First-principles data

* tetragonal Os2RuZr6 (I4/mcm), gap: HSE06, wavelength: 365, period: 100, width: 30, height: 150: an index that was given by hand (remark: with an index that was given by hand) wire-grid extinction ratio at 365 nm 39.5 dB, wire-grid transmittance at 365 nm 63 %, film's refractive index n at 365 nm 3.30, film's extinction coefficient k at 365 nm 2.62
* orthorhombic Ir2Te5 (Pbcn): Meep, on r²SCAN+rVV10 wire-grid extinction ratio at 365 nm 43.3 dB, wire-grid transmittance at 365 nm 62 %
* rhombohedral Bi2HgS2Se2 (R-3m): Meep, on r²SCAN+D4 with the gap of HSE06 wire-grid extinction ratio at 365 nm 48.3 dB, wire-grid transmittance at 365 nm 58 %
* ErZr2TaRu4 (P4/mmm): Meep, on r²SCAN wire-grid extinction ratio at 365 nm 43.7 dB, wire-grid transmittance at 365 nm 62 %
* trigonal Al4LaSb5 (P3m1): Meep, on r²SCAN with the gap of HSE06 wire-grid extinction ratio at 365 nm 39.4 dB, wire-grid transmittance at 365 nm 61 %
* triclinic AgP2Se6V (P1): Meep, on r²SCAN with the gap of HSE06 wire-grid extinction ratio at 365 nm 14.0 dB, wire-grid transmittance at 365 nm 76 %
* cubic B3CDy12Pb4 (Im-3m): Meep, on r²SCAN wire-grid extinction ratio at 365 nm 40.3 dB, wire-grid transmittance at 365 nm 63 %
* trigonal CORe3 (P-3m1): Meep, on r²SCAN wire-grid extinction ratio at 365 nm 40.5 dB, wire-grid transmittance at 365 nm 61 %
* cubic AsNiSc (F-43m): Meep, on r²SCAN with the gap of HSE06 wire-grid extinction ratio at 365 nm 39.2 dB, wire-grid transmittance at 365 nm 62 %
* trigonal CuGe3Si (P-3m1), gap: HSE06, wavelength: 365, period: 100, width: 30, height: 150: Meep, on r²SCAN wire-grid extinction ratio at 365 nm 41.6 dB, wire-grid transmittance at 365 nm 61 %
* AgNbMo2Te6 (P63/mcm): Meep, on r²SCAN+rVV10 with the gap of HSE06 wire-grid extinction ratio at 365 nm 32.6 dB, wire-grid transmittance at 365 nm 63 %
* YGaAl (P63/mmc): Meep, on r²SCAN wire-grid extinction ratio at 365 nm 31.9 dB, wire-grid transmittance at 365 nm 66 %
* orthorhombic O4RuW (P21212), gap: G0W0, wavelength: 365, period: 100, width: 30, height: 150: Meep, on r²SCAN+U with the gap of G0W0@r²SCAN wire-grid extinction ratio at 365 nm 24.5 dB, wire-grid transmittance at 365 nm 66 %
* monoclinic ordered Mg0.2Cd0.8Sb0.3As1.7 (C2): Meep, on r²SCAN+rVV10 with the gap of HSE06 wire-grid extinction ratio at 365 nm 47.6 dB, wire-grid transmittance at 365 nm 60 %
* tetragonal ordered Mg0.2Hg0.8Se (I-4m2): Meep, on r²SCAN+rVV10 wire-grid extinction ratio at 365 nm 13.6 dB, wire-grid transmittance at 365 nm 71 %
* hexagonal HfO3Ti2 (P-6): Meep, on r²SCAN+U with the gap of HSE06 wire-grid extinction ratio at 365 nm 21.6 dB, wire-grid transmittance at 365 nm 65 %
* rhombohedral HfIrPtSb2Sc (R3m), gap: HSE06, wavelength: 365, period: 100, width: 30, height: 150: an index that was given by hand (remark: with an index that was given by hand) wire-grid extinction ratio at 365 nm 67.4 dB, wire-grid transmittance at 365 nm 58 %, film's refractive index n at 365 nm 4.01, film's extinction coefficient k at 365 nm 2.42
* cubic GeHfNi (F-43m): Meep, on r²SCAN with the gap of HSE06 wire-grid extinction ratio at 365 nm 42.5 dB, wire-grid transmittance at 365 nm 56 %
* trigonal NRe2W (P3m1): Meep, on r²SCAN wire-grid extinction ratio at 365 nm 52.3 dB, wire-grid transmittance at 365 nm 55 %
* monoclinic ordered Ta1.5Nb0.5MoCN2 (Pm): Meep, on r²SCAN wire-grid extinction ratio at 365 nm 31.2 dB, wire-grid transmittance at 365 nm 65 %
* tetragonal AsGaGe2Ni4Zr4 (I-42m): Meep, on r²SCAN with the gap of HSE06 wire-grid extinction ratio at 365 nm 50.9 dB, wire-grid transmittance at 365 nm 58 %
* HgSn2Ge4SiAs2 (I-4m2): Meep, on r²SCAN wire-grid extinction ratio at 365 nm 48.5 dB, wire-grid transmittance at 365 nm 60 %
* cubic BaO3Sc (Pm-3m): Meep, on r²SCAN wire-grid extinction ratio at 365 nm 0.0 dB, wire-grid transmittance at 365 nm 96 %
* tetragonal Rh4SbSc3Te3Zr (P-42m), gap: G0W0, wavelength: 365, period: 100, width: 30, height: 150: Meep, on r²SCAN with the gap of G0W0@r²SCAN wire-grid extinction ratio at 365 nm 38.5 dB, wire-grid transmittance at 365 nm 63 %